crystal; symmetry; case; functional; remark; result
methyl-terminated OSG (SiCOH) with Me/Si ≈ 0.33 (Si30C10O55H30 cell); -; reaction Si-O + HF → Si-F + H-O of one molecule with one Si-O bond, TS, one representative site with initial d(Si–O) = 1.61 Å and ∠Si–O–Si = 132°, attacked Si neighbors 4 O, leaving O neighbors 2 Si; r2SCAN+rVV10; "the glass is a bond-switching model; the highest of 2 saddles"; "Bader charge of the attacked Si 3.28 e; Bader charge of the leaving O -1.56 e; Bader charge of the molecule's F -0.80 e; Bader charge of the transferred H 0.69 e"
electron-impact dissociative attachment of ScCl3(NH3) gas forming ScCl2(NH3) and Cl⁻; -; -; B2GP-PLYP-D3(BJ)//ωB97X-D3(BJ); not checked against measurements; thermochemical threshold energy at 0 K 1.87 eV
bare (100)-oriented copper surface; -; ordered monolayer of the thiol C12H26S (R-SH → RS* + ½ H2, R = dodecyl); rev-vdW-DF2; "this kind of calculation missed its lab check; without the metal adatoms that real thiolates bind"; packing density with the lowest energy per molecule (out of 3.94, 4.51 and 5.26) 3.94 molecules/nm²
bond cleavage in gaseous Si(SiH3)Cl2⁻ yielding Si(SiH3)Cl⁻ and a neutral Cl atom; -; -; ωB97M-V//ωB97X-D3(BJ); not checked against measurements; dissociation energy at 0 K 4.46 eV
bare Ru(0001); -; etch step NF3(g) → F (on 2 Ru) + 2 F (each on 3 Ru) + N (on 1 Ru) (NF3 breaking its N-F bond), 1.01 nm² cell; r2SCAN+rVV10; -; "zero-point correction to the activation barrier (from the adsorbed state) -0.02 eV; zero-point correction to the transition-state energy (relative to the separated reactants) -0.04 eV; zero-point correction to the adsorption energy before reaction -0.02 eV; zero-point correction to the reaction energy (from the separated reactants to the product) -0.07 eV"
bare RuAl(110); -; Al atom (bonded to O and 2 C, and to 2 Ru of the surface) of intact adsorbed AlMe2(OiPr), coverage 1.00 per nm²; r2SCAN on r2SCAN+rVV10 geometries; at best metastable, as a reacted form is lower; "Bader charge of Al (ground state) 2.18 e; Bader charge of Al (with the core hole, counting its charge) 1.66 e; adsorbate's gain of Bader electrons with the core hole (which overstates the charge transfer) 1.27"
O2 Zr1; P42/nmc, no. 137; tetragonal structure, in tension along [001], other stresses relaxed; r²SCAN; -; Young's modulus (at small strain) 285 GPa
amorphous SiO2 with 4.1 OH per nm²; -; reaction O-H* + Si(OEt)4 → O-Si(OEt)3* + EtOH (first ligand exchange), 1.45 nm² cell; r2SCAN+rVV10; "this method missed its lab check on barriers; one patch of a glass that a learned potential made"; "activation barrier (from the adsorbed state) 1.36 eV; transition-state energy (relative to the separated reactants) -0.15 eV; reverse barrier (from the adsorbed products) 1.36 eV"
substitutional Na on the Ta site in amorphous Ta2N; -; arithmetic mean over sites; RPBE on r2SCAN geometries; "not checked against measurements; a learned potential made the glass; other atoms move most in some hops; some hops end in hardly any well; only 1 site gave a value; sites were chosen for an easy hop of the host's atom"; barrier to hop into a neighbouring Ta vacancy 0.35 eV
bare (110) surface of rutile SnO2; -; etch step CHF3(g) → CF2 (near the surface, with no covalent bond to it) + F (on 1 Sn) + H (on 1 O) (CHF3 breaking its C-F bond), 1.29 nm² supercell; r2SCAN+rVV10; "sensitive to the slab's thickness; the product is barely a minimum; charges from the smooth valence density"; total Bader charge of the atoms that came from the gas (with the products adsorbed) -0.01 e
pseudomorphic Nb film on Pt(100); -; 1-monolayer film; r2SCAN+rVV10; -; "work function 4.88 eV; shortest distance from the first layer to substrate Pt 2.78 Å; Bader charge per atom of the first layer 0.59 e; magnitude of the top layer's Hirshfeld spin moment per atom 0.05 μB; top layer's d-band centre relative to the Fermi level 0.60 eV"
a-In-Ga-O (cation ratio In:Ga = 1:1); -; "O atom (bonded to 1 In and 2 Ga; 3.36 Å from the defect) at interstitial H (charge +1; as a hydroxyl; nearest metals In at 2.6 Å, In at 2.7 Å, Ga at 2.8 Å, In at 2.8 Å and Ga at 2.9 Å)"; r²SCAN; "not checked against measurements; a learned potential made the glass; without the cell's charged background, about 0.2 eV higher per unit of positive charge; with the core hole its sign may differ"; "initial-state O 1s binding-energy shift (relative to its element's mean in the defect-free film) 0.69 eV; initial-state O 1s binding-energy shift (relative to the same atom without the defect) 0.09 eV"
gas-phase dissociation AlMe3(AsH3) → AlMe3 + AsH3; -; -; B2GP-PLYP-D3(BJ)//ωB97X-D3(BJ); not checked against measurements; bond dissociation energy at 0 K 0.37 eV
gaseous GeHBr; -; name: bromogermylene; CCSD(T)//ωB97X-D3(BJ); -; vertical ionization energy 9.50 eV
a-In–Ga–Zn–O with cation ratio In:Ga:Zn = 1:4:1; -; "H atom (neighbours Ga at 1.55 Å (which has 3 O); nearest O at 2.64 and 2.72 Å) at interstitial H (charge -1; as H on metal; nearest metals Ga at 1.6 Å, Ga at 2.9 Å, Ga at 3.1 Å, In at 3.2 Å and In at 3.2 Å)"; r²SCAN; "such values missed their lab check, which had only other elements; a learned potential made the glass; usually not the lowest form at this charge; includes a lasting rearrangement of the glass"; "quadrupole coupling C_Q of ²H 0.077 MHz; field-gradient asymmetry η 0.02"
zinc-blende GaP; -; RTA, 300 K; PBEsol (partly with r2SCAN force constants) + Boltzmann transport (3- and 4-phonon and isotope scattering); -; "phonon frequency (below which 10% of the heat is carried) 0.68 THz; phonon frequency (below which 50% of the heat is carried) 2.0 THz; phonon frequency (below which 90% of the heat is carried) 3.4 THz"
wurtzite-structure AlN with 41.7% of its cation sites occupied by Sc; -; (0001) film, +2% biaxial strain, one Al28Sc20N48 SQS; GGA-PBEsol; not checked against measurements; longitudinal sound speed along c at open circuit 7.77 km/s
reaction of adsorbed SiF with adsorbed H to give adsorbed HF and adsorbed Si on the Si-terminated (10-12) surface of NbSi2; -; -; optB88-vdW//rev-vdW-DF2; not checked against measurements; reaction energy (each species adsorbed separately) 1.72 eV
NH2/H-terminated Si(100)-(2×1) (one of each per dimer, all NH2 on the same side of the dimer row); -; band of the antisymmetric deformation of CH3 bonded to Si (6 modes per cell) at the reacting site after the step N-H* + SiMe3(NMe2) → N-SiMe3* + HNMe2, 1.2 nm² supercell; r2SCAN+rVV10; "not checked against measurements; this method's intensities are noisy on Si and Ge, and weak ones by twofold or more; the product may have lower forms"; infrared intensity (per cell, field normal to the surface) 11 km/mol
gas-phase reaction [ZnHCl]2 → 2 ZnHCl; -; -; r2SCAN-D4//PBE0-D3(BJ); not checked against measurements; dissociation enthalpy at 298 K 79.2 kJ/mol
bixbyite In2O3; Ia-3, no. 206; O self-interstitial, charge -1, spin 1/2, about C1 symmetry, nucleus: In with 7 O at 2.14 to 2.38 Å, 2.38 Å from the atom with the most spin; HSE06; "this charge is never the stable one; the isotropic part lacks core polarization"; "isotropic ¹¹⁵In hyperfine coupling a -157 MHz; axial ¹¹⁵In hyperfine coupling b (A∥ = a + 2b) 4.48 MHz"
near-interfacial V_O in Si0.5Ge0.5(001)/SiO2/HfO2 (Si0.5Ge0.5 pseudomorphic to Si); -; 0.3 Å into the Si0.5Ge0.5 from interface 1, the upper (001) face of Si0.5Ge0.5 against SiO2, total charge 0, reaction: Si-Si + H2 → Si-H + H-Si; r²SCAN; "one path at one site in one model; not checked against measurements"; "forward barrier 2.37 eV; reverse barrier 1.50 eV; reaction energy (final less initial state) 0.87 eV"
aqueous SiF3-OSi(OH)3 + H3PO4 + H3O⁺ reaction (Si–O cleavage, SiO2 cluster model); -; microsolvated by 3 additional H2O, c(preassociated etchant) = 1 mol/L, associative path; ωB97M-V/SMD//B3LYP-D4; "this method missed its lab check; in ωB97M-V/SMD it lies below a neighboring minimum, so is no barrier from that side"; "Gibbs energy of the first transition state relative to the separated reactants (Si-O forms and H transfer, 25 °C) 20.7 kJ/mol; Gibbs energy of the second transition state relative to the separated reactants (Si-O forms, 25 °C) 35.8 kJ/mol"
tetragonal PdO; P42/mmc; -; RPBE + Boltzmann transport with electron-phonon scattering; "the same calculation in r2SCAN missed its lab check on Hall coefficients for a constant mean free path; it has a gap, or nearly one, in some functional, so may be no metal"; "ordinary weak-field Hall coefficient at 295 K (negative if electron-like) (field along a) -2.44 ×10⁻¹⁰ m³/C; ordinary weak-field Hall coefficient at 295 K (negative if electron-like) (field along c) 31.7 ×10⁻¹⁰ m³/C; ordinary weak-field Hall coefficient at 295 K (negative if electron-like) (averaged over directions) 8.93 ×10⁻¹⁰ m³/C; phonon-limited Hall mobility at 295 K (from the means over directions) 35 cm²/(V s)"